Computed values

* claudetite (As2O3) (No. 14), freestanding sheet, 1 layer: PBE+D3 theoretical smallest direct gap 4.347 eV; vs measured: bulk As2O3 (monoclinic, P21/c): band gap = 4.0 eV
* AuAg (No. 166), Cd substitutional on Au (Cd_Au), 6.25% Cd: PBE lattice constant a 2.938 Å, lattice constant c 14.41 Å, mean distance from the doped site to its 12 nearest neighbours 2.949 Å, change in volume per atom 0.555 %
* SnHfGeSiO8 (Pmmm): PBE energy of formation -2.2 eV/atom
* SiO2 (No. 1), neutral O monovacancy (V_O) (site 4 of 8), 24-atom cell, Si-rich: r2SCAN (remark: doubtful: it includes the strain energy of another functional's geometry) defect formation energy 1.6 eV